First-principles data

| formula | system | functional | remark | result |
|---|---|---|---|---|
| GaAlAs₂ (P-4m2) at a substitutional Zn doping level of 1.4×10²¹/cm³ (12.5% of Ga positions) | ordered alloy supercell, periodic charge-neutral doping, pristine r2SCAN lattice constants, SOC not included | DFT (r2SCAN) | not checked against measurements | hole–dopant coupling strength (RMS matrix element × cell volume, Δk = 0.78 Å⁻¹, 0.23 eV from the VBM) 63 eV Å³ |
| 7.6×10²⁰ cm⁻³ B-doped SiC (polytype 3C, F-43m, Si-site dopant fraction 1.56%) | periodically repeated neutral dopants, lattice constants fixed at the undoped r2SCAN values, no SOC | DFT (r2SCAN) | not checked against measurements | hole–dopant coupling strength (RMS matrix element × cell volume, Δk = 0.62 Å⁻¹, 0.14 eV from the VBM) 21 eV Å³ |
| heavily lithium-doped ZnTe (F-43m, 1.1×10²¹ dopant atoms/cm³ on 6.25% of the zinc sites) | periodically repeated neutral impurity, at the pure host's r2SCAN+rVV10 lattice constants, SOC not included | DFT (r2SCAN) | not checked against measurements | hole–dopant coupling strength (RMS matrix element × cell volume, Δk = 0.73 Å⁻¹, 0.23 eV from the VBM) 37 eV Å³ |